Computed values

crystal	space group	functional	remark	energy relative to the composition-weighted average of Sc2TaVO8 and Al2TaVO8 in their I-4 forms [meV atom⁻¹]
tetragonal ScAlTaVO8	I-4	r²SCAN	doubtful: the cell and its end members may not have kept one structure	78.83